Simulation summary

Crystal & Symmetry & Functional & Remark & Density of states within about 0.2 eV of the Fermi level [states/eV per atom] \\
\hline
Rb2WBr2I4 & I4/mmm & TASK & doubtful: a missing or small moment may come from starting with too little spin, or none & 0.878 \\